With HSE06+SOC, we obtain for hole carriers in margarite (CaAl4Si2O12H2) (remark: The holes are so heavy that they may hop rather than move in bands, which the calculation assumes) a peak τ-scaled power factor σS²/τ at 300 K of 5.9 ×10¹⁰ W/(m K² s), a peak τ-scaled power factor σS²/τ at 600 K of 6.2 ×10¹⁰ W/(m K² s) and a peak τ-scaled power factor σS²/τ at 900 K of 6.4 ×10¹⁰ W/(m K² s).